Simulation summary

We ran rev-vdW-DF2 on surface decomposition of SiHCl2* to SiHCl* + Cl* on the Si termination of NbSi2(10-12) and found that its dTS(Si-Cl), breaking bond is 2.40 Å, its TS imaginary mode frequency with a frozen slab (absolute value) is 28 cm-1, its transition-state net Bader charge of the adsorbate is -0.75 e and its zero-point vibrational energy correction to the forward reaction barrier is -0.02 eV.

When SiHCl2* → SiHCl* + Cl* on Mo(110) is calculated with rev-vdW-DF2 (remark: the saddle is mainly another motion than the bond's breaking), the dTS(Si-Cl), breaking bond is 2.30 Å, the TS imaginary mode frequency with a frozen slab (absolute value) is 18 cm-1, the transition-state net Bader charge of the adsorbate is -0.63 e and the zero-point vibrational energy correction to the forward reaction barrier is -0.01 eV.

When SiCl2F2_ad → SiClF2_ad + Cl_ad on δ-Ni2Si (100) (Ni-terminated, axes b < a < c) is calculated with rev-vdW-DF2, the dTS(Si-Cl), breaking bond is 2.11 Å, the TS imaginary mode frequency with a frozen slab (absolute value) is 72 cm-1, the transition-state net Bader charge of the adsorbate is -0.17 e and the zero-point vibrational energy correction to the forward reaction barrier is -0.02 eV.

When surface decomposition of SiClN(CH3)2* to SiN(CH3)2* + Cl* on the Si termination of TaSi2(10-12) is calculated with rev-vdW-DF2, the dTS(Si-Cl), breaking bond is 2.52 Å, the TS imaginary mode frequency with a frozen slab (absolute value) is 81 cm-1, the transition-state net Bader charge of the adsorbate is -0.59 e and the zero-point vibrational energy correction to the forward reaction barrier is -0.04 eV.

We ran rev-vdW-DF2 on loss of one Cl atom from adsorbed SiClCH3 to the surface, forming SiCH3* and Cl*, on Si-terminated MoSi2(112) in the tetragonal phase and found that its dTS(Si-Cl), breaking bond is 2.30 Å, its TS imaginary mode frequency with a frozen slab (absolute value) is 62 cm-1, its transition-state net Bader charge of the adsorbate is -0.18 e and its zero-point vibrational energy correction to the forward reaction barrier is -0.01 eV.

When the elementary step SiClCH3* → SiCH3* + Cl* at the Co/Si-terminated (100) surface of CoSi is calculated with rev-vdW-DF2, the dTS(Si-Cl), breaking bond is 2.74 Å, the TS imaginary mode frequency with a frozen slab (absolute value) is 35 cm-1, the transition-state net Bader charge of the adsorbate is -0.10 e and the zero-point vibrational energy correction to the forward reaction barrier is -0.02 eV.

When the elementary step SiCl2CH2CHCH2* → SiClCH2CHCH2* + Cl* at the Ni/Si-terminated (111) surface of NiSi is calculated with rev-vdW-DF2, the dTS(Si-Cl), breaking bond is 2.81 Å, the TS imaginary mode frequency with a frozen slab (absolute value) is 81 cm-1, the transition-state net Bader charge of the adsorbate is -1.41 e and the zero-point vibrational energy correction to the forward reaction barrier is -0.02 eV.

When the reaction SiHCl3* → SiHCl2* + Cl* on Co/Si-terminated CoSi2(110) is calculated with rev-vdW-DF2 (remark: it probably has a faster way to split), the dTS(Si-Cl), breaking bond is 2.15 Å, the TS imaginary mode frequency with a frozen slab (absolute value) is 90 cm-1, the transition-state net Bader charge of the adsorbate is -0.20 e and the zero-point vibrational energy correction to the forward reaction barrier is -0.03 eV.

When the elementary reaction SiCl* → Cl* + Si* on the Si-terminated (011) surface of IrSi in the b < a < c axis setting is calculated with rev-vdW-DF2 (remark: the saddle is mainly another motion than the bond's breaking), the dTS(Si-Cl), breaking bond is 2.14 Å, the TS imaginary mode frequency with a frozen slab (absolute value) is 19 cm-1, the transition-state net Bader charge of the adsorbate is 0.62 e and the zero-point vibrational energy correction to the forward reaction barrier is -0.01 eV.

When surface decomposition of SiClF2* to SiF2* + Cl* on the Si termination of NiSi2(111) is calculated with rev-vdW-DF2, the dTS(Si-Cl), breaking bond is 2.32 Å, the TS imaginary mode frequency with a frozen slab (absolute value) is 66 cm-1, the transition-state net Bader charge of the adsorbate is -0.27 e and the zero-point vibrational energy correction to the forward reaction barrier is -0.02 eV.

When transfer of one Cl atom from adsorbed cyclo[CH(SiCl3)CHCHCHCH] to the surface, giving cyclo[CH(SiCl2)CHCHCHCH]*, on the silicon-terminated (110) facet of Mo3Si is calculated with rev-vdW-DF2 (remark: DFT didn't follow the whole path), the dTS(Si-Cl), breaking bond is 2.18 Å, the TS imaginary mode frequency with a frozen slab (absolute value) is 103 cm-1, the transition-state net Bader charge of the adsorbate is -0.25 e and the zero-point vibrational energy correction to the forward reaction barrier is 0.01 eV.

When the reaction SiCl2CH3* → SiClCH3* + Cl* on Si-terminated C49-TiSi2(021) (axes a < c < b) is calculated with rev-vdW-DF2 (remark: the saddle is mainly another motion than the bond's breaking), the dTS(Si-Cl), breaking bond is 2.20 Å, the TS imaginary mode frequency with a frozen slab (absolute value) is 16 cm-1, the transition-state net Bader charge of the adsorbate is -0.42 e and the zero-point vibrational energy correction to the forward reaction barrier is -0.02 eV.

When the elementary step cyclo[C(CH2CH3)(SiCl2)CHCHCHCH]* ⟶ cyclo[C(CH2CH3)(SiCl)CHCHCHCH]* + Cl* on the Ru/Si-terminated (110) facet of RuSi in the CsCl structure is calculated with rev-vdW-DF2, the dTS(Si-Cl), breaking bond is 2.83 Å, the TS imaginary mode frequency with a frozen slab (absolute value) is 66 cm-1, the transition-state net Bader charge of the adsorbate is -0.37 e and the zero-point vibrational energy correction to the forward reaction barrier is -0.02 eV.

When SiCl(CH3)2* → Si(CH3)2* + Cl* on Ni(111) is calculated with rev-vdW-DF2, the dTS(Si-Cl), breaking bond is 2.35 Å, the TS imaginary mode frequency with a frozen slab (absolute value) is 29 cm-1, the transition-state net Bader charge of the adsorbate is 0.07 e and the zero-point vibrational energy correction to the forward reaction barrier is -0.02 eV.